When La₄Ni₃Ru (Pmm2, #25) is calculated with r2SCAN, the imaginary dielectric function ε2 (interband only) at 0.5 eV is 67, the imaginary dielectric function ε2 (interband only) at 0.75 eV is 45, the imaginary dielectric function ε2 (interband only) at 1 eV is 40, the imaginary dielectric function ε2 (interband only) at 1.25 eV is 34, the imaginary dielectric function ε2 (interband only) at 1.5 eV is 32 and the imaginary dielectric function ε2 (interband only) at 2 eV is 27. When Cu₃Pt₂Zn₆ (P1, #1) is calculated with r2SCAN, the imaginary dielectric function ε2 (interband only) at 3 eV is 10 and the imaginary dielectric function ε2 (interband only) at 5 eV is 6.9. When InTe2Se (P21/m) is calculated with r²SCAN+rVV10, the imaginary dielectric function ε2 (interband only) at 0.5 eV is 15, the imaginary dielectric function ε2 (interband only) at 0.75 eV is 10, the imaginary dielectric function ε2 (interband only) at 1 eV is 7.3, the imaginary dielectric function ε2 (interband only) at 1.25 eV is 11, the imaginary dielectric function ε2 (interband only) at 1.5 eV is 14 and the imaginary dielectric function ε2 (interband only) at 2 eV is 17. We ran r2SCAN on Al₃CSc₃ (Fd3̄m, #227) and found that its imaginary dielectric function ε2 (interband only) at 0.5 eV is 90, its imaginary dielectric function ε2 (interband only) at 0.75 eV is 50, its imaginary dielectric function ε2 (interband only) at 1 eV is 18, its imaginary dielectric function ε2 (interband only) at 1.25 eV is 12, its imaginary dielectric function ε2 (interband only) at 1.5 eV is 16 and its imaginary dielectric function ε2 (interband only) at 2 eV is 21. When In₃Pd₁₂Sn (P4/mmm, #123) is calculated with r2SCAN, the imaginary dielectric function ε2 (interband only) at 3 eV is 11 and the imaginary dielectric function ε2 (interband only) at 5 eV is 5.2. We ran r2SCAN on C₂SeTeY₄ (P6̄m2, #187) and found that its imaginary dielectric function ε2 (interband only) at 3 eV is 4.8 and its imaginary dielectric function ε2 (interband only) at 5 eV is 8.6. When Au₂In₃RhY₃ (P6̄2m, #189) is calculated with r2SCAN, the imaginary dielectric function ε2 (interband only) at 3 eV is 16 and the imaginary dielectric function ε2 (interband only) at 5 eV is 7.1. When Pt6AgZn (P4/mmm) is calculated with r2SCAN, the imaginary dielectric function ε2 (interband only) at 3 eV is 11 and the imaginary dielectric function ε2 (interband only) at 5 eV is 4.6. When AgPd₂Pt (Cmmm, #65) is calculated with r2SCAN, the imaginary dielectric function ε2 (interband only) at 0.5 eV is 109, the imaginary dielectric function ε2 (interband only) at 0.75 eV is 51, the imaginary dielectric function ε2 (interband only) at 1 eV is 32, the imaginary dielectric function ε2 (interband only) at 1.25 eV is 22, the imaginary dielectric function ε2 (interband only) at 1.5 eV is 19 and the imaginary dielectric function ε2 (interband only) at 2 eV is 14. We ran r2SCAN on AlNi₂Sc₃ (P4/mmm, #123) and found that its imaginary dielectric function ε2 (interband only) at 3 eV is 14 and its imaginary dielectric function ε2 (interband only) at 5 eV is 9.1. When Ga₄Re (Im3̄m, #229) is calculated with r2SCAN, the imaginary dielectric function ε2 (interband only) at 0.5 eV is 19, the imaginary dielectric function ε2 (interband only) at 0.75 eV is 16, the imaginary dielectric function ε2 (interband only) at 1 eV is 6.4, the imaginary dielectric function ε2 (interband only) at 1.25 eV is 4.2, the imaginary dielectric function ε2 (interband only) at 1.5 eV is 1.3 and the imaginary dielectric function ε2 (interband only) at 2 eV is 0.44. We ran r2SCAN on InRh₄Y₅ (P4/mmm, #123) and found that its imaginary dielectric function ε2 (interband only) at 0.5 eV is 77, its imaginary dielectric function ε2 (interband only) at 0.75 eV is 38, its imaginary dielectric function ε2 (interband only) at 1 eV is 29, its imaginary dielectric function ε2 (interband only) at 1.25 eV is 21, its imaginary dielectric function ε2 (interband only) at 1.5 eV is 17 and its imaginary dielectric function ε2 (interband only) at 2 eV is 11. When Nb₂Pd₃Rh₃ (Pmmm, #47) is calculated with r2SCAN, the imaginary dielectric function ε2 (interband only) at 0.5 eV is 26, the imaginary dielectric function ε2 (interband only) at 0.75 eV is 30, the imaginary dielectric function ε2 (interband only) at 1 eV is 39, the imaginary dielectric function ε2 (interband only) at 1.25 eV is 40, the imaginary dielectric function ε2 (interband only) at 1.5 eV is 50 and the imaginary dielectric function ε2 (interband only) at 2 eV is 43. When Ir₄La₂P₃Zn (P4̄m2, #115) is calculated with r2SCAN, the imaginary dielectric function ε2 (interband only) at 0.5 eV is 33, the imaginary dielectric function ε2 (interband only) at 0.75 eV is 16, the imaginary dielectric function ε2 (interband only) at 1 eV is 23, the imaginary dielectric function ε2 (interband only) at 1.25 eV is 21, the imaginary dielectric function ε2 (interband only) at 1.5 eV is 20 and the imaginary dielectric function ε2 (interband only) at 2 eV is 18. We ran r2SCAN on MoW₂ (P3̄m1, #164) and found that its imaginary dielectric function ε2 (interband only) at 0.5 eV is 16, its imaginary dielectric function ε2 (interband only) at 0.75 eV is 26, its imaginary dielectric function ε2 (interband only) at 1 eV is 21, its imaginary dielectric function ε2 (interband only) at 1.25 eV is 18, its imaginary dielectric function ε2 (interband only) at 1.5 eV is 20 and its imaginary dielectric function ε2 (interband only) at 2 eV is 28. We ran r²SCAN+rVV10 on AsTe₃ (Cmmm, #65) and found that its imaginary dielectric function ε2 (interband only) at 3 eV is 1.5 and its imaginary dielectric function ε2 (interband only) at 5 eV is 0.70. We ran r2SCAN on In₃LaSc₂ (P4/mmm, #123) and found that its imaginary dielectric function ε2 (interband only) at 0.5 eV is 43, its imaginary dielectric function ε2 (interband only) at 0.75 eV is 47, its imaginary dielectric function ε2 (interband only) at 1 eV is 49, its imaginary dielectric function ε2 (interband only) at 1.25 eV is 42, its imaginary dielectric function ε2 (interband only) at 1.5 eV is 28 and its imaginary dielectric function ε2 (interband only) at 2 eV is 20. When InLaSb₂ (P4/mmm, #123) is calculated with r²SCAN+rVV10, the imaginary dielectric function ε2 (interband only) at 3 eV is 13 and the imaginary dielectric function ε2 (interband only) at 5 eV is 6.3. When PdZn2 (Cmcm) is calculated with r2SCAN, the imaginary dielectric function ε2 (interband only) at 0.5 eV is 71, the imaginary dielectric function ε2 (interband only) at 0.75 eV is 39, the imaginary dielectric function ε2 (interband only) at 1 eV is 24, the imaginary dielectric function ε2 (interband only) at 1.25 eV is 19, the imaginary dielectric function ε2 (interband only) at 1.5 eV is 14 and the imaginary dielectric function ε2 (interband only) at 2 eV is 8.7. When C15 ZrV2 (Fd-3m) is calculated with r2SCAN, the imaginary dielectric function ε2 (interband only) at 0.5 eV is 119, the imaginary dielectric function ε2 (interband only) at 0.75 eV is 51, the imaginary dielectric function ε2 (interband only) at 1 eV is 30, the imaginary dielectric function ε2 (interband only) at 1.25 eV is 28, the imaginary dielectric function ε2 (interband only) at 1.5 eV is 29 and the imaginary dielectric function ε2 (interband only) at 2 eV is 34. We ran r2SCAN on TiV₃W₂ (P3̄m1, #164) and found that its imaginary dielectric function ε2 (interband only) at 3 eV is 24 and its imaginary dielectric function ε2 (interband only) at 5 eV is 15. When Pt₂Zn (I4/mmm, #139) is calculated with r2SCAN, the imaginary dielectric function ε2 (interband only) at 0.5 eV is 19, the imaginary dielectric function ε2 (interband only) at 0.75 eV is 29, the imaginary dielectric function ε2 (interband only) at 1 eV is 23, the imaginary dielectric function ε2 (interband only) at 1.25 eV is 21, the imaginary dielectric function ε2 (interband only) at 1.5 eV is 18 and the imaginary dielectric function ε2 (interband only) at 2 eV is 16. We ran r2SCAN on IrPd₃ (I4/mmm, #139) and found that its imaginary dielectric function ε2 (interband only) at 0.5 eV is 119, its imaginary dielectric function ε2 (interband only) at 0.75 eV is 153, its imaginary dielectric function ε2 (interband only) at 1 eV is 104, its imaginary dielectric function ε2 (interband only) at 1.25 eV is 60, its imaginary dielectric function ε2 (interband only) at 1.5 eV is 40 and its imaginary dielectric function ε2 (interband only) at 2 eV is 27. When Cu₃La₂Zn₂ (Cmcm, #63) is calculated with r2SCAN, the imaginary dielectric function ε2 (interband only) at 3 eV is 10 and the imaginary dielectric function ε2 (interband only) at 5 eV is 6.5. When BaGa₉Mn₂ (P6/mmm, #191) is calculated with r2SCAN, the imaginary dielectric function ε2 (interband only) at 3 eV is 19 and the imaginary dielectric function ε2 (interband only) at 5 eV is 8.6. We ran r2SCAN on Al₂Au₇In (I4/mmm, #139) and found that its imaginary dielectric function ε2 (interband only) at 0.5 eV is 175, its imaginary dielectric function ε2 (interband only) at 0.75 eV is 99, its imaginary dielectric function ε2 (interband only) at 1 eV is 48, its imaginary dielectric function ε2 (interband only) at 1.25 eV is 26, its imaginary dielectric function ε2 (interband only) at 1.5 eV is 16 and its imaginary dielectric function ε2 (interband only) at 2 eV is 11. When Ba₃N₂Si₂ (P2₁/m, #11) is calculated with r²SCAN+rVV10, the imaginary dielectric function ε2 (interband only) at 0.5 eV is 2.4, the imaginary dielectric function ε2 (interband only) at 0.75 eV is 0.78, the imaginary dielectric function ε2 (interband only) at 1 eV is 1.8, the imaginary dielectric function ε2 (interband only) at 1.25 eV is 2.8, the imaginary dielectric function ε2 (interband only) at 1.5 eV is 3.0 and the imaginary dielectric function ε2 (interband only) at 2 eV is 5.5. We ran r2SCAN on Ba₂GaPt₆Sb (C2/m, #12) and found that its imaginary dielectric function ε2 (interband only) at 3 eV is 11 and its imaginary dielectric function ε2 (interband only) at 5 eV is 5.3. When TaFeP (Pnma) is calculated with r2SCAN, the imaginary dielectric function ε2 (interband only) at 3 eV is 19 and the imaginary dielectric function ε2 (interband only) at 5 eV is 11. We ran r2SCAN on Al₂GaMgPd₄ (R3̄m, #166) and found that its imaginary dielectric function ε2 (interband only) at 0.5 eV is 49, its imaginary dielectric function ε2 (interband only) at 0.75 eV is 26, its imaginary dielectric function ε2 (interband only) at 1 eV is 8.1, its imaginary dielectric function ε2 (interband only) at 1.25 eV is 3.6, its imaginary dielectric function ε2 (interband only) at 1.5 eV is 2.1 and its imaginary dielectric function ε2 (interband only) at 2 eV is 1.9. When Am2ON (R-3m) is calculated with r2SCAN, the imaginary dielectric function ε2 (interband only) at 0.5 eV is 21, the imaginary dielectric function ε2 (interband only) at 0.75 eV is 8.9, the imaginary dielectric function ε2 (interband only) at 1 eV is 6.4, the imaginary dielectric function ε2 (interband only) at 1.25 eV is 5.7, the imaginary dielectric function ε2 (interband only) at 1.5 eV is 8.4 and the imaginary dielectric function ε2 (interband only) at 2 eV is 5.9. When AgMgSn₂Te₄ (P2/m, #10) is calculated with r²SCAN+rVV10, the imaginary dielectric function ε2 (interband only) at 0.5 eV is 15, the imaginary dielectric function ε2 (interband only) at 0.75 eV is 20, the imaginary dielectric function ε2 (interband only) at 1 eV is 7.1, the imaginary dielectric function ε2 (interband only) at 1.25 eV is 7.1, the imaginary dielectric function ε2 (interband only) at 1.5 eV is 9.4 and the imaginary dielectric function ε2 (interband only) at 2 eV is 19.